Computed values

crystal & symmetry & system & functional & remark & result \\
\hline
NaTaO$_3$ perovskite & - & epitaxial (001) film, in-plane biaxial strain of -2%, orthorhombic Pnma, pseudocubic cell with a ≤ b & PBEsol on r2SCAN+rVV10 geometries & not checked against measurements & mean Born effective charge of O along a -3.10 e; mean Born effective charge of O along b -3.10 e; mean Born effective charge of O along c -3.11 e \\
Be-doped InAs (F-43m, 6.25% of In sites substituted, 1.1×10²¹ cm⁻³) & - & ordered doping with neutral centers, lattice parameters constrained to undoped r2SCAN+rVV10 values, excluding spin-orbit coupling & HSE06 on r2SCAN geometries & this method missed its lab check & theoretical change in the band gap on doping (between the host-like band edges) 0.032 eV \\
HCOO adsorbed on Rh(111) precovered with 4.0 C per nm² & - & 1.01 nm² cell & rev-vdW-DF2 & - & net Bader charge on the adsorbate -0.48 e; work function change on adsorption -0.31 eV; highest harmonic wavenumber of the adsorbate 2953 cm-1 \\
H2O impurity (one molecule, intact or as two OH) in underdense amorphous InGaZnO$_4$ (5.53 g/cm³) & - & at a site beside a void where it rests at charge 0 as two hydroxyls, with O bonded to Ga at 1.97 Å, In at 2.15 Å, and O bonded to Ga at 1.93 Å, In at 2.16 Å & HSE06 & a learned potential made the glass; not checked against measurements, and a related check on crystals missed; one site in one model & energy as two hydroxyls less that as the whole molecule -0.02 eV \\
tungsten disilicide & I4/mmm & randomly distributed P_Si substitutional defects, concentration 9% on the silicon sublattice, 5.8 per 100 sites overall & PBEsol & - & typical distance from P to the nearest P 3.04 Å; typical distance from P to the nearest W 2.56 Å; typical distance from P to the nearest Si 2.61 Å; typical distance from W to the nearest W 3.18 Å; typical distance from W to the nearest Si 2.59 Å; typical distance from Si to the nearest Si 2.59 Å \\
AlN(0001) with a mixed termination of 75% Al–NH$_2$ and 25% Al–NH$_3$, after Cl replaces 6.0 × 10¹⁴ NH$_2$ per cm² & - & reaction NH2(surface) + HCl(g) → Cl(surface) + NH3(g), 1.00 nm² surface cell & r2SCAN+rVV10 & not checked against measurements; a rebuilt layer, which a real surface needn't reach; the polar slab has an unscreened field & mean reaction energy (from zero up to this coverage) -0.88 eV; mean reaction energy (from 3.0 per nm² up to this coverage) -0.75 eV \\
gaseous GeMe3(OH) & - & name: hydroxytrimethylgermane & r2SCAN-D4//ωB97X-D3(BJ) & not checked against measurements & vertical ionization energy 9.43 eV; adiabatic ionization energy 8.87 eV \\
amorphous multicomponent oxide with In, Ga and Zn cations in a mole ratio of 3:1:1 & - & H atom (of a hydroxyl; nearest O at 0.983 and 1.73 Å; its O has In at 2.07 Å (which has 5 O), In at 2.26 Å (7 O)) at interstitial H (charge -1; as a hydroxyl; nearest metals In at 2.4 Å, In at 2.5 Å, In at 2.9 Å, Ga at 2.9 Å and Ga at 3.3 Å) & r2SCAN & such values missed their lab check, which had only other elements; a learned potential made the glass; metals trap two of the electrons, and in HSE06 such forms are almost never as stable as charge +1 & quadrupole coupling C_Q of ²H 0.240 MHz; field-gradient asymmetry η 0.11 \\
an isolated pair of neutral H and Ti atoms & - & lowest electronic state found, classical scattering by the repulsive part of the potential, H striking Ti at rest, by laboratory energy & scalar-relativistic r2SCAN & not checked against measurements & nuclear stopping cross section (at 102 eV) 3.30 eV Å²; nuclear stopping cross section (at 306 eV) 4.39 eV Å²; nuclear stopping cross section (at 1021 eV) 4.54 eV Å²; nuclear stopping cross section (at 3063 eV) 3.65 eV Å² \\
the gas-phase reaction Si(NHtBu)(OMe)3 → Si(NH2)(OMe)3 + Me2C=CH2 & - & - & ωB97M(2)//PBE0-D3(BJ) & not checked against measurements & reaction enthalpy at 298 K 68.4 kJ/mol \\
α-quartz silica & - & K$_{\mathrm{i}}$ center, N↑ − N↓ equivalent to 1 μB at q = 0 and 0 μB at q = -1, higher-lying local minimum at q = 0 & HISS + one-dimensional multiphonon theory with HSE06 coupling & one charge is never the lowest (negative U); near or past the s-wave limit, so it only shows fast capture; depends on where the coupling is taken; such values missed their lab check badly, and real capture can be far faster & direct multiphonon capture cross-section at 300 K (electron capture at charge 0) 3.3e-14 cm² \\
CHNH(a) → HCN(a) + H(a) on the Si-terminated (110) face of Mo$_3$Si & - & - & harmonic transition-state theory on optB88-vdW//rev-vdW-DF2 & the same calculation in rev-vdW-DF2 missed its lab check on barriers & log10 of the forward rate constant in s⁻¹ (200 °C) 0.3; log10 of the forward rate constant in s⁻¹ (300 °C) 2.6; log10 of the forward rate constant in s⁻¹ (400 °C) 4.3; log10 of the backward rate constant in s⁻¹ (300 °C, per site at unit coverages) 5.2 \\
titanium tantalum nitride (TiTaN$_2$) & I4$_1$/amd & vacancy-assisted Al migration, ordered compound, not a random alloy, X_N–V_N pair (X = migrating atom) & RPBE on r2SCAN geometries & the same calculation in r2SCAN missed its lab check & activation energy of diffusion at a fixed vacancy concentration 0.93 eV \\
Be-doped, O-deficient tetragonal ZrO$_2$ (P42/nmc) with Be on 3.12% of cation sites and compensating vacancies on 1.56% of O sites & - & unstressed, disorder represented by a single Zr$_{31}$BeO$_{63}$ quasirandom cell & PBEsol & not checked against measurements; the cell is held, and may deform if free & mean optical permittivity 5.47 \\
Ni(CH$_3$N(CH$_3$)CH$_2$CHN(CH$_3$)CH$_3$)Cl$_2$* dissociation to NiCl$_2$* and CH$_3$N(CH$_3$)CH$_2$CHN(CH$_3$)CH$_3$* on Si-terminated NiSi$_2$(111) & - & - & r2SCAN+rVV10//rev-vdW-DF2 & the same calculation in rev-vdW-DF2 missed its lab check; the path may rise further; only an estimate, as no saddle converged & activation barrier from the adsorbed reactant 0.00 eV \\
bare Cu(111) & - & reaction CF3C2H4SH → C3H4F3S* + H* (by S-H scission), 0.88 nm² cell & optB88-vdW//r2SCAN+rVV10 & r2SCAN+rVV10 missed its lab check on barriers & activation barrier (from the adsorbed state) 0.52 eV; transition-state energy (relative to the separated reactants) -0.31 eV \\
RuAl & Pm-3m & under a constant hydrostatic pressure of 8 GPa, in tension along [100], other stresses relaxed, stress and strain counted from the hydrostatic state & r2SCAN & - & strain enthalpy (at 1% tensile strain) 1.0 meV/atom; strain enthalpy (at 2.5% tensile strain) 6.3 meV/atom; strain enthalpy (at 5% tensile strain) 24.1 meV/atom; strain enthalpy (at 7.5% tensile strain) 51.9 meV/atom; strain enthalpy (at 10% tensile strain) 88.2 meV/atom; strain enthalpy (at 12.5% tensile strain) 131.9 meV/atom \\
H$_3$PO$_4$-induced splitting of Al(OH)$_2$(H$_2$O)-SbH$_2$ (AlSb model cluster) at its Al–Sb bond under aqueous conditions & - & 3 additional explicit H₂O, etchant at 1 mol L⁻¹, path starting with binding of the new group at the metal center & LC-ωPBE-D3(BJ)/SMD//B3LYP-D4 & this method missed its lab check; includes the metal's uptake of water; the metal may hold too few waters & Gibbs energy of the reactant complex relative to the separated reactants (25 °C) -19.2 kJ/mol; Gibbs energy of the first transition state relative to the separated reactants (Al-O forms, 25 °C) 16.3 kJ/mol; Gibbs energy of the first intermediate relative to the separated reactants (with the bond whole and a new group other than water on the metal, 25 °C) -39.9 kJ/mol; Gibbs energy of the second transition state relative to the separated reactants (Al-Sb breaks, 25 °C) 1.2 kJ/mol; Gibbs energy of the second intermediate relative to the separated reactants (with the bond broken and a new group other than water on the metal, 25 °C) -14.6 kJ/mol; Gibbs energy of the third transition state relative to the separated reactants (H transfer, 25 °C) -11.7 kJ/mol \\
diamond-structure Ge (Fd-3m) in which Ga replaces 1.85% of the atoms (N_Ga = 8.1×10²⁰ cm⁻³) & - & periodically doped with neutral impurities, r2SCAN cell parameters from before doping, excluding SOC, CB edge read at the L point & HSE06 on r2SCAN geometries & this method missed its lab check & rise of the absorption edge 0.607 eV; optical effective mass of the holes 0.292 m_e; unscreened plasma energy 1.96 eV \\
wurtzite gallium nitride & - & V$_{\mathrm{Ga}}$–V$_{\mathrm{N}}$, total spin moment of 1 μB in the +3 charge state and 2 μB in the +2 charge state & HISS & the spin is unsure; may be a broken-symmetry spin state; such values missed their lab check & relaxation energy (charge +3, from the geometry of charge +2) 0.74 eV; Huang Rhys factor (charge +3, from the geometry of charge +2) 19; effective phonon energy (charge +3, along the +3/+2 configuration coordinate) 35 meV; relaxation energy (charge +2, from the geometry of charge +3) 0.70 eV; Huang Rhys factor (charge +2, from the geometry of charge +3) 17; effective phonon energy (charge +2, along the +3/+2 configuration coordinate) 35 meV \\
gaseous BCl3(NHMe2) & - & name: trichloro(dimethylamine)boron & r2SCAN-D4//ωB97X-D3(BJ) & not checked against measurements; the ion is at best metastable; a dipole-bound anion wouldn't show in this basis & adiabatic electron affinity (the anion is in loosely held pieces) -0.27 eV \\
dissociation of adsorbed cyclo[CCCHCH(O)CHCH] into cyclo[CCCCHCH(O)CH]* and H* on Mo(110) & - & - & r2SCAN+rVV10//rev-vdW-DF2 & not checked against measurements & reaction energy (each species adsorbed separately) 0.20 eV \\
gas-phase DEA channel Mo(CO) + e⁻ → Mo⁻ + CO & - & - & ωB97M-V//ωB97X-D3(BJ) & not checked against measurements & thermochemical threshold energy at 0 K -0.34 eV \\
aqueous reaction of H$_2$O$_2$ with GeH$_2$(GeH$_3$)-GeH$_3$ (a model cluster for germanium) that oxidizes the Ge–Ge bond & - & concerted oxidation with 3 additional explicit waters, etchant concentration 1 mol L⁻¹ & B3LYP-D4/C-PCM & this method missed its lab check; B3LYP-D4 and ωB97M-V disagree, so the saddle may be misplaced; ωB97M-V's barriers for Ge and SiGe are far above those from measured etch rates & Gibbs energy rise at 25 °C (between the two points that set ωB97M-V's barrier) 144.5 kJ/mol \\